## elementary step CH$_3$CH(CH$_3$)OH* → CH$_3$C(CH$_3$)OH* + H* on the Ru(0001) surface precovered by 3.1 Me-amd nm⁻², 1.59 nm² cell, Me-amd: N,N'-dimethylacetamidinate
rev-vdW-DF2 results
remark: this method missed its lab check on clean surfaces' barriers; the barrier may be too high, as the path starts above the reactants' lowest state; it binds differently on the clean surface; the clean surface's cell may differ in width
transition-state destabilisation relative to the clean surface, both energies referenced to the gas (positive = less stable): 1.30 eV

## the reaction SiH3CH3* → SiH2CH3* + H* on Si-terminated C54-TiSi2(111) precovered with 10.3 CH3 per nm², 1.36 nm² cell
r2SCAN+rVV10//rev-vdW-DF2 results
remark: the same calculation in rev-vdW-DF2 missed its lab check on clean surfaces' barriers; the layer has a lower arrangement that the search missed; the barrier may be too high, as the path starts above the reactants' lowest state; the surface itself rearranges; counts from the reactant's rearranged layer; may include a further rebuilding of the surface; it binds differently on the clean surface; the clean surface's value is doubtful
transition-state destabilisation relative to the clean surface, both energies referenced to the gas (positive = less stable): 2.50 eV

## the reaction Ir(EtCp)(cod)* → Ir(EtCp)* + cod* on Ir(111) precovered with 5.6 CO per nm², 1.61 nm² cell, cod: 1,5-cyclooctadiene
rev-vdW-DF2 results
remark: this method missed its lab check on clean surfaces' barriers; the barrier may be too high, as the path starts above the reactants' lowest state; DFT didn't follow the whole path; the clean surface's value is doubtful
transition-state destabilisation relative to the clean surface, both energies referenced to the gas (positive = less stable): 0.50 eV

## H loss from SiH$_2$I$_2$* to give SiHI$_2$* and H* on the Si-terminated (10$\bar{1}$2) facet of TaSi$_2$ already carrying 17.7 Ta adatoms per nm², 1.53 nm² cell
r2SCAN+rVV10//rev-vdW-DF2 results
remark: the same calculation in rev-vdW-DF2 missed its lab check on clean surfaces' barriers; the layer has a lower arrangement that the search missed; the surface itself rearranges; only an estimate, as no saddle converged; a reactant or product has no intact minimum; the clean surface's value is doubtful; it binds differently on the clean surface
transition-state destabilisation relative to the clean surface, both energies referenced to the gas (positive = less stable): 0.07 eV

## the reaction TiCpCl3* → TiCl3* + (Cp)* on Al-terminated Al3Ti(110) precovered with 2.9 CH3CH(CH2)CH3 per nm², 1.4 nm² cell
RPBE//rev-vdW-DF2 results
remark: the barrier may be too high, as the path starts above the reactants' lowest state; the layer rearranges into a higher form than its reference, and a lower one may exist; the search may have missed a lower arrangement of the layer; the clean surface's value is doubtful
transition-state destabilisation relative to the clean surface, both energies referenced to the gas (positive = less stable): 2.18 eV

## SiHCl$_3$* → SiHCl$_2$* + Cl* step on RhSi(011) with Si termination, MnP prototype, axes b < a < c, and 20.2 Rh per nm² preadsorbed, 1.58 nm² cell
RPBE//rev-vdW-DF2 results
remark: the clean surface's value is doubtful; the saddle is mainly another motion than the bond's breaking
transition-state destabilisation relative to the clean surface, both energies referenced to the gas (positive = less stable): 0.08 eV

## reaction Rh(EtCp)(cod)* + O* → Rh(cyclo[CH2CH2CHCHCH2CHCHCH])(EtCp)* + OH* on Rh(211) precovered with 7.9 O per nm², 1.78 nm² cell, cod: 1,5-cyclooctadiene
optB88-vdW//rev-vdW-DF2 results
remark: the same calculation in rev-vdW-DF2 missed its lab check on clean surfaces' barriers; the layer rearranges into a higher form than its reference, and a lower one may exist; it binds differently on the clean surface; the clean surface's cell may differ in width
transition-state destabilisation relative to the clean surface, both energies referenced to the gas (positive = less stable): 2.06 eV

## reaction MoO(PhEt)* → Mo(PhEt)* + O* on Mo(321) precovered with 13.2 O per nm², 1.67 nm² cell, PhEt: ethylbenzene
optB88-vdW//rev-vdW-DF2 results
remark: the same calculation in rev-vdW-DF2 missed its lab check on clean surfaces' barriers; the layer has a lower arrangement that the search missed; the barrier may be too high, as the path starts above the reactants' lowest state; the clean surface was searched harder than the layer; it binds differently on the clean surface
transition-state destabilisation relative to the clean surface, both energies referenced to the gas (positive = less stable): 1.74 eV